[ωB97X-D3(BJ)] gaseous Co(SiCl3), name: (trichlorosilyl)cobalt: distance between the cobalt and silicon atoms = 2.276 angstrom
[ωB97X-D3(BJ)] gaseous Co(SiH3)(CO)4⁺, doublet, cation of: tetracarbonyl(silyl)cobalt: distance between the cobalt and silicon atoms = 2.376 angstrom, shortest Co–C bond length (central atom to ligand) = 1.867 angstrom, longest Co(center)–C(ligand) distance = 1.948 angstrom, C-Co-C bond angle (min.) = 97 degrees, maximum C–Co–C valence angle = 154 degrees, narrowest C–Co–Si angle = 80 degrees
[ωB97X-D3(BJ)] gaseous Co(SiCl3)⁺, quartet, rearranged, cation of: (trichlorosilyl)cobalt (remark: a ground state's spin is unsure): distance between the cobalt and silicon atoms = 2.296 angstrom